Computed values

compound & system & theory & height gained by the tungsten atom after 14.84 fs [Å] & height gained by the tungsten atom after 27.92 fs [Å] & height gained by the tungsten atom after 44.95 fs [Å] & height gained by the tungsten atom after 62.92 fs [Å] & height gained by the tungsten atom after 80.92 fs [Å] & height gained by the tungsten atom after 104.92 fs [Å] \\
\hline
W(110)-(2×1)-O, 0.5 ML O in threefold hollow sites & recoil ejection of W from the surface, W launched straight out along the surface normal, E_recoil = 14.23 eV, 10×W-W + 2×W-O bonds, 1.14 Å under the highest atom, A = 1.13 nm², T = 0 K, one run & r²SCAN molecular dynamics & 0.56 & 1.00 & 1.54 & 2.05 & 2.51 & 3.00 \\